First-principles data

r2SCAN+rVV10 gives Rb8CmO6 (space group #2) an average electron effective mass of 11.00 m₀.
r2SCAN+rVV10 predicts that C2H10F10N2Np2 (space group C2/c) has an average electron effective mass of 29.00 m₀.
r2SCAN+rVV10 gives PaBr11 (space group P-1) an average electron effective mass of 9.00 m₀.
r2SCAN+U+rVV10 gives Cs2Mn3Cl8 (space group #12) an average electron effective mass of 0.56 m₀.
r2SCAN+U predicts that SrNi2Fe(PO4)3 (space group #74) has an average electron effective mass of 46.00 m₀.
r²SCAN predicts that Cs2HfTe3O12 (space group #166) has an average electron effective mass of 0.43 m₀.
r²SCAN gives Bi2Ti3(PO4)6 (space group #146) an average electron effective mass of 21.00 m₀.
r2SCAN+U+rVV10 gives Cs3W2Cl9 (space group #194) an average electron effective mass of 7.20 m₀.
r²SCAN predicts that Na4EuGe2S6 (space group #5) has an average electron effective mass of 0.86 m₀.
r2SCAN+rVV10 predicts that BiIn2Se4 (space group #87) has an average electron effective mass of 2.80 m₀.
r2SCAN+rVV10 predicts that NaLiNbCl6 (space group P-31c) has an average electron effective mass of 4.30 m₀.
r2SCAN+rVV10 gives Cs5I4Cl (space group #71) an average electron effective mass of 0.38 m₀.